First-principles data

unsupported (210) nanosheet comprising 7 cationic layers of antipolar Pbca-Hf0.5Zr0.5O2, indexed on a 10.0 × 5.2 × 5.1 Å cell, Hf and Zr in alternate planes, bare; r²SCAN+rVV10 (remark: not checked against measurements; the k-mesh can miss a band edge); electron affinity (from the bulk band edge, face with the higher vacuum level) 1.96 eV; electron affinity (from the bulk band edge, face with the lower vacuum level) 1.72 eV
a free-standing (001) film of 6 cation layers cut from tetragonal (P42/nmc) ZrO2, indexed on a 3.6 × 3.6 × 5.2 Å cell, with 1 × (3 O replaced by 2 N) on each face per 26 Å² cell; one-shot HSE06 on r²SCAN+rVV10 orbitals and geometries (remark: not checked against measurements; it may have no barrier to the lower form; only metastable; the k-mesh can miss a band edge); electron affinity (from the bulk band edge, mean of both faces) 1.06 eV
a free-standing (001) film of 6 cation layers cut from monoclinic (P21/c) HfO2, 1×2 cell, bare; one-shot HSE06 on r²SCAN+rVV10 orbitals and geometries (remark: not checked against measurements; the k-mesh can miss a band edge); electron affinity (from the bulk band edge, mean of both faces) 3.04 eV